DFT results

diamond cubic elemental silicon, under an applied pressure of 4.5 GPa by DFT (r2SCAN) → calculated VBM–CBM gap 0.64 eV [lab value: Si (diamond structure, Fd-3m) at ambient pressure: band gap = 1.1 eV (0 K)]